DFT results

Q: What does r2SCAN meta-GGA give for tetragonal In2Pt8As (P4/mmm, No. 123)?
A: The rms displacement along one axis at 298 K (Pt) is 0.075 Å, the rms displacement along one axis at 298 K (In) is 0.075 Å and the rms displacement along one axis at 298 K (As) is 0.072 Å.

Task: estimate the r2SCAN+rVV10 result for hexagonal NdCsS2 (P63/mmc, No. 194).
Answer: rms displacement along one axis at 298 K (Cs) 0.126 Å, rms displacement along one axis at 298 K (Nd) 0.090 Å and rms displacement along one axis at 298 K (S) 0.098 Å